First-principles data

HfPdGe (P21/m) by r²SCAN -> average volume per atom 16.8 Å3/atom
Cs7Fe2F11 (Cmmm) by r²SCAN+U -> formation enthalpy -2.78 eV atom⁻¹
Ba2LuWO6 (R-3m) by r²SCAN+U -> calculated direct band gap 1.45 eV
silver(I) iodate (P213) by r²SCAN -> ρ 5.75 g cm⁻³, cohesive energy per atom 2.82 eV atom⁻¹ [measured: AgIO3 (orthorhombic, Pca21): density = 5.89 g/cm³]
MgCuIn (Pnma) by r²SCAN -> formation enthalpy -0.10 eV atom⁻¹
LiFe3O5 (P21) by PBE -> calculated direct band gap 0.69 eV
Ag2HgO2 (C2/c), no spin by r²SCAN+rVV10 -> bulk modulus 56 GPa
La5B2N6 (C2/m) by PBE -> magnetization M 0.00 μB per atom